DFT results

DFT-HSE06 run on Cd2K2STeSe in Cm, (001) in-plane biaxial strain of +1.5% finished: theoretical band gap = 2.19 eV
HSE06+D3(BJ) run on WTaS4 in P-6m2 finished: theoretical band gap = 0.00 eV